crystal & symmetry & case & theory & result & expt. \\
\hline
Be2CrF6 & I4/m & - & r2SCAN+U & mass per unit volume 2.35 g/cm3; energy above the lowest-energy combination of other phases 67 meV per atom & - \\
KTl3Cl4 & P4/mmm & - & r2SCAN+rVV10 & mass per unit volume 6.10 g/cm3; energy above the lowest-energy combination of other phases 9 meV per atom; cohesive energy (E_coh) 3.13 eV/atom & - \\
LBO (lithium triborate) & - & - & r2SCAN+rVV10 & mass per unit volume 2.51 g/cm3; energy above the lowest-energy combination of other phases -5 meV per atom; cohesive energy (E_coh) 6.48 eV/atom & density = 2.47 g/cm³ (single crystal, X-ray density, X-ray diffraction) \\
CdNi₂O₃ & P3̄m1, No. 164 & - & r2SCAN+U & mass per unit volume 7.42 g/cm3; energy above the lowest-energy combination of other phases 57 meV per atom & - \\
CrN₂W & P6̄m2, No. 187 & NM calculation & r2SCAN & mass per unit volume 11.89 g/cm3; cohesive energy (E_coh) 5.59 eV/atom; density of states at the Fermi energy 0.796 per eV per atom & - \\
C₄Cl₅O₈Sb₃ & P1, No. 1 & - & r2SCAN+D4 & mass per unit volume 3.13 g/cm3; energy above the lowest-energy combination of other phases 98 meV per atom & - \\
Ba₂N₃NaZr & P4/nmm, No. 129 & - & r2SCAN & mass per unit volume 5.40 g/cm3; energy above the lowest-energy combination of other phases 142 meV per atom; cohesive energy (E_coh) 4.52 eV/atom & - \\
Be₂O₈P₂Sr & P3̄, No. 147 & - & r2SCAN & mass per unit volume 3.17 g/cm3; energy above the lowest-energy combination of other phases 11 meV per atom; cohesive energy (E_coh) 5.91 eV/atom & Be2O8P2Sr (strontiohurlbutite, P21/c): density = 3.244 g/cm³ (calculated from X-ray cell, X-ray diffraction) \\
Br₂Co₂SeTe & Pmm2, No. 25 & - & r2SCAN+rVV10 & mass per unit volume 6.08 g/cm3; energy above the lowest-energy combination of other phases 139 meV per atom; cohesive energy (E_coh) 3.34 eV/atom; density of states at the Fermi energy 0.16 per eV per atom & - \\
ordered BaHf₀.₅Zr₀.₅O₃ & P4/mmm, No. 123 & - & r2SCAN & mass per unit volume 7.22 g/cm3; energy above the lowest-energy combination of other phases 0 meV per atom; cohesive energy (E_coh) 6.94 eV/atom & - \\
Al₃FeO₆ & R3, No. 146 & - & r2SCAN+U & mass per unit volume 4.34 g/cm3 & - \\
AuCNb₂ & P6₃/mmc, No. 194 & - & r2SCAN & mass per unit volume 10.95 g/cm3; energy above the lowest-energy combination of other phases -8 meV per atom; density of states at the Fermi energy 0.51 per eV per atom & - \\
AgF₃Mn & R3̄c, No. 167 & - & r2SCAN+U & mass per unit volume 5.40 g/cm3; energy above the lowest-energy combination of other phases 25 meV per atom & - \\
Ti5NbCo2 & P-4m2 & - & PBE & mass per unit volume 6.18 g/cm3; energy above the lowest-energy combination of other phases 78 meV per atom; cohesive energy (E_coh) 5.57 eV/atom; density of states at the Fermi energy 1.57 per eV per atom & - \\
LaLuPt2 & Cmcm & - & r2SCAN & mass per unit volume 13.05 g/cm3; energy above the lowest-energy combination of other phases 40 meV per atom; cohesive energy (E_coh) 6.19 eV/atom; density of states at the Fermi energy 0.46 per eV per atom & - \\
cubic strontium hafnate & - & - & r2SCAN & mass per unit volume 7.47 g/cm3; energy above the lowest-energy combination of other phases 39 meV per atom; cohesive energy (E_coh) 6.95 eV/atom & SrHfO3 (perovskite): density = 7.74 g/cm³ (from unit-cell volume) \\
F₇Fe₃Hg₂O₂ & C2/m, No. 12 & - & r2SCAN+U & mass per unit volume 6.27 g/cm3; energy above the lowest-energy combination of other phases 15 meV per atom & - \\
Co₁₅La₂Mn₂ & R3̄m, No. 166 & - & r2SCAN & mass per unit volume 8.27 g/cm3; cohesive energy (E_coh) 4.51 eV/atom; density of states at the Fermi energy 0.59 per eV per atom & - \\
Mg3O(CN2)2 & P-3m1 & - & r2SCAN & mass per unit volume 2.71 g/cm3; energy above the lowest-energy combination of other phases 29 meV per atom; cohesive energy (E_coh) 5.40 eV/atom & - \\
Co₂O₅Rb₃ & P1, No. 1 & - & r2SCAN+U & mass per unit volume 3.42 g/cm3; energy above the lowest-energy combination of other phases 51 meV per atom & - \\
cubic double perovskite cesium silver antimony iodide & - & - & r2SCAN & mass per unit volume 4.79 g/cm3; energy above the lowest-energy combination of other phases 19 meV per atom; cohesive energy (E_coh) 2.39 eV/atom & - \\
F₃H₂Na & P2₁/m, No. 11 & - & PBE & mass per unit volume 1.80 g/cm3; energy above the lowest-energy combination of other phases -5 meV per atom; cohesive energy (E_coh) 3.56 eV/atom & - \\
half-Heusler GaLiSn & F4̄3m, No. 216 & - & r2SCAN & mass per unit volume 5.12 g/cm3; energy above the lowest-energy combination of other phases -54 meV per atom; cohesive energy (E_coh) 2.87 eV/atom & - \\
Sc2OsSn & P4/mmm & - & r2SCAN & mass per unit volume 8.32 g/cm3; energy above the lowest-energy combination of other phases 37 meV per atom; cohesive energy (E_coh) 5.44 eV/atom; density of states at the Fermi energy 0.24 per eV per atom & - \\
Sr2AsF & Cmcm & - & r2SCAN & mass per unit volume 3.87 g/cm3; energy above the lowest-energy combination of other phases 97 meV per atom; cohesive energy (E_coh) 4.17 eV/atom & - \\
lizardite (H₄Mg₃O₉Si₂) & P31m, No. 157 & - & r2SCAN+rVV10 & mass per unit volume 2.62 g/cm3; energy above the lowest-energy combination of other phases -11 meV per atom; cohesive energy (E_coh) 5.24 eV/atom & density = 2.55 g/cm³ (lizardite) \\
Br₂CuGaI₂ & C2, No. 5 & - & r2SCAN+rVV10 & mass per unit volume 4.72 g/cm3; energy above the lowest-energy combination of other phases 5 meV per atom; cohesive energy (E_coh) 2.77 eV/atom & - \\
F₆FeMn & C2/c, No. 15 & - & r2SCAN+U & mass per unit volume 3.72 g/cm3; energy above the lowest-energy combination of other phases 15 meV per atom & - \\
CrFeMn₃S₅ & C222₁, No. 20 & - & r2SCAN+rVV10 & mass per unit volume 3.56 g/cm3; energy above the lowest-energy combination of other phases 107 meV per atom; cohesive energy (E_coh) 4.33 eV/atom & - \\
OSeTi & P2₁3, No. 198 & - & r2SCAN+rVV10 & mass per unit volume 5.59 g/cm3; energy above the lowest-energy combination of other phases 153 meV per atom; cohesive energy (E_coh) 5.68 eV/atom & - \\
Br₃Cl₃MgZr & P3̄1m, No. 162 & - & PBE & mass per unit volume 3.02 g/cm3; energy above the lowest-energy combination of other phases 89 meV per atom; cohesive energy (E_coh) 3.60 eV/atom & - \\
ScAuAl & P-62m & - & r2SCAN & mass per unit volume 8.07 g/cm3; cohesive energy (E_coh) 4.50 eV/atom; density of states at the Fermi energy 0.40 per eV per atom & - \\